{"formula": "BaS3Te", "sg": "Pnma, no. 62", "case": "H_i defect", "xc": "hybrid DFT (HSE06)", "E(-1/+1) - E_VBM [eV]": 1.63, "E_CBM - E(-1/+1) [eV]": 1.05}
{"formula": "CuAlTeSe", "sg": "Cc", "case": "(110) surface, ending in Se over Al, Se and Al and, on the other side, ending in Cu over Te", "xc": "DFT (r2SCAN)", "average surface energy [J m-2]": 0.44, "mean surface stress (fxx + fyy)/2 (tension positive) [N/m]": 0.0}
{"formula": "HoInPd(11-20) surface", "sg": "P-62m, no. 189", "case": "terminated by Ho over 3 Pd", "xc": "DFT (r2SCAN)", "workfunction [eV]": 3.77}
{"formula": "Al2Cr(001) surface", "sg": "Pnma, no. 62", "case": "terminated by Al over Al and, on the other side, terminated by Cr over Al", "xc": "DFT (r2SCAN)", "average surface energy [J m-2]": 1.53, "mean surface stress (fxx + fyy)/2 (tension positive) [N/m]": 0.9}